Crystal; Space group; Functional; K0 [GPa]
cubic ordered Ta0.75Nb0.25Ru3; Im-3m; HSE06 hybrid DFT; 312
monoclinic NaMg2AlSeS3; Cm; r2SCAN meta-GGA; 48
tetragonal MnFe4Pt2Ni3; P4mm; PET-OMat-S (machine-learned potential); 66
hexagonal Mg3Y3IrZn2; P-62m; DFT (PBEsol); 64